Calculated properties

CrSiTe3 (R-3), sheet, 2 layers | PBE+D3(BJ) | E$_{vac}$ − E$_{VBM}$: 4.90 eV
W2Re, (001) film, about 13 Å thick ({110} on the underlying cubic axes), with Mo for the outermost W | DFT-PBEsol | N(E$_{F}$): 0.967 states/eV per atom
NiCu9 (P-6m2), Ag substituting for Cu (site 1 of 5), 11.1% Ag | DFT (LDA) | electronic density of states near the Fermi level (within about 0.4 eV): 0.464 states/eV per atom | total magnetic moment per cell: 0.073 Bohr magnetons | maximum local spin moment: 0.079 Bohr magnetons
Janus PtSSe (P3m1, trigonal) | PBE+D3(BJ) | volume: 18.3 Å^3/atom
InAl2N3 (Cm) | PBE0@PBE | calculated band gap: 3.30 eV
stannite Cu$_{2}$CdSnTe$_{4}$ | PBEsol0 | calculated electronic gap between occupied and empty levels: 1.258 eV
intermetallic AuCu$_{3}$Sn$_{4}$ (P$\bar{3}$m1, trigonal), (10$\bar{1}$0) surface, 3.6 Å slab | DFT-PBEsol | E$_{surf}$: 0.74 J/m2
TaSTe (R3m, rhombohedral) | r²SCAN+rVV10 | electronic density of states near the Fermi level (within about 0.2 eV): 0.848 states/eV per atom | ⟨v$_{F}$⟩: 2.462 10⁵ m/s
PdTeSe (P3m1, trigonal), substitutional I on the Se site, 1 out of 9 | optB88-vdW | electronic density of states near the Fermi level (within about 0.4 eV): 0.485 states/eV per atom
ScCl3 (R-3), neutral Cl vacancy, under +1.5% of biaxial strain in the (0001) plane, 32-atom cell | hybrid DFT (HSE06) | calculated largest spacing between adjacent energy levels near the Fermi level: 4.669 eV | calculated electronic gap between occupied and empty levels: 0.298 eV | total magnetic moment per cell: 1 Bohr magnetons | maximum local spin moment: 0.198 Bohr magnetons
Ti$_{3}$Co$_{3}$GeSi$_{2}$ (P$\bar{6}$, hexagonal) | DFT-PBEsol | electronic density of states near the Fermi level (within about 0.4 eV): 0.733 states/eV per atom
intermetallic InGaBi$_{2}$ (P4$_{2}$/nmc, tetragonal), (001) surface, 9.9 Å slab | PW91 (remark: doubtful: it includes the strain energy of another functional's geometry) | E$_{surf}$: 0.21 J/m2